Task: estimate the HISS result for oxygen vacancy (V_O) in low-density amorphous InGaZnO4 (ρ = 4.75 g/cm³) (168-atom cell, configuration 7) (remark: a learned potential made the glass; not checked against measurements).
Answer: transition level below conduction band (+2/0, between each charge's most stable site) 0.53 eV